DFT results

Within DFT (r2SCAN), Cs3Cr3Bi7Sb2 (P1) is found to have a largest atomic magnetic moment of 3.23 Bohr magnetons, a net magnetization of 0.00 T and an absolute DOS spin polarization at E_F of 0.0 %.
Within DFT (r2SCAN), Cs2BiCuI6 (R3m) is found to have a theoretical band-gap energy of 1.55 eV.
Within a test of r²SCAN+U's magnetic order (no splitting calculated), CdCrF5 (C2/c) is found to have an average altermagnetic spin splitting (HSE06) of 0.000 eV.
Within DFT (PBE), CeCo2Ge2 (I4/mmm) is found to have a largest atomic magnetic moment of 0.57 Bohr magnetons, a net magnetization of 0.06 T and an absolute DOS spin polarization at E_F of 2 %.